Calculated properties

* CaTa2O6 [R3]: r²SCAN density 7.00 g/cm³, cohesive energy 7.11 eV/atom
* cubic Ag2MoO4, (100) surface plane: r²SCAN surface energy 0.4 J/m²
* SrLa2Sb5Se4S8 [P1]: r²SCAN net moment 0.0 μB per atom
* KSn2Sb2 [C2/m]: r2SCAN+rVV10 density 5.19 g/cm³, energy above competing phases 18 meV/atom, cohesive energy 2.95 eV/atom, states at Fermi level 0.23 per eV per atom
* N-YAM (Y4Si2O7N2): r²SCAN net moment 0.0 μB per atom
* AgAl3 [Pm-3m]: r2SCAN+rVV10 calculated band gap 0.0 eV
* CdZn3In2Al2As4S4 [P1], (001) surface plane: r²SCAN surface energy 0.6 J/m²
* KGa11O17 [P6_3/mmc]: r²SCAN shear modulus 59 GPa, Young's modulus 157 GPa
* Hf2Zn2GeSi [C2/m]: r²SCAN energy of formation -0.5 eV per atom
* NaBiV2O8 [C2/m]: r2SCAN+U density 4.34 g/cm³, energy above competing phases 88 meV/atom
* ZnSO4 [Pnma]: HSE06 with spin-orbit coupling where it matters, at 300 K density-of-states mass of the electrons in HSE06 0.47 mₑ
* Sc3Hf2B4C2H2 [R-3m]: r²SCAN energy of formation -0.9 eV per atom
* Ta2WS6 [C2/m]: r²SCAN energy of formation -1.0 eV per atom
* Ge3I4Br2 [Fdd2]: r2SCAN+rVV10 volume 34 Å³ per atom
* Zn15PdSn8O32 [Cmm2]: r2SCANh volume 12 Å³ per atom
* TaNb4S4 [R3m]: r²SCAN calculated band gap 0.0 eV
* Sc3Ni7B2 [P6_3/mmc], (10-10) surface plane, without spin polarization: r²SCAN surface energy 2.1 J/m²
* K4TiSiAs4 [I222], gap: HSE06, wavelength: 589, thickness: 500: r2SCAN with independent particles and HSE06's gap spread of the onset of absorption between polarisations 0.62 eV, absorption coefficient at 589 nm 9.95 per μm, limiting solar efficiency of a film 500 nm thick 22.1 %, electronic permittivity by independent particles 6.27
* Sc2TaCO2 [P6_3/mmc]: r²SCAN calculated band gap 0.0 eV
* Mg7Nb2O6N3 [P-3m1]: r²SCAN net moment 0.0 μB per atom
* Na2W2O7 [P21/c]: r²SCAN density 5.86 g/cm³, energy above competing phases 46 meV/atom, cohesive energy 5.73 eV/atom
* AlAsO3 [R-3]: HSE volume 14 Å³ per atom
* LiMg2AlTeSe3 [Pmn2_1]: r2SCAN+rVV10 net moment 0.0 μB per atom
* BaHgTe2 [Pca2_1], (210) surface plane: r2SCAN+rVV10 surface energy 0.4 J/m²